crystal  system  method  remark  E_form at the electrode E_F vs. graphite and molecular O2 [eV]
C_O in the TiN(001)–m-HfO2(010)–TiN(001) capacitor stack with 3.7 surplus O per nm²  site in the monoclinic-phase HfO2 film with 3 Hf bonds, 9.9 Å from the electrode's outermost plane at interface 1, 9.4×10¹³ cm⁻²  LAK  one site in one model; not checked against measurements  9.10